r2SCAN+rVV10 predicts that an unsupported (111) nanosheet comprising 5 cationic layers of orthorhombic Pca21-HfO₂ (polar c direction, ε∥ = +1.5% (biaxial), both faces bare) (remark: not checked against measurements; includes the effect of the field from its faces' net charge) has an excess stress per face along the cell's 7.21 Å edge (positive if tensile) of 2.99 N/m, an excess stress per face perpendicular to the cell's 7.21 Å edge (positive if tensile) of 1.68 N/m and a magnitude of the shear excess stress per face along the cell's 7.21 Å edge of 0.11 N/m.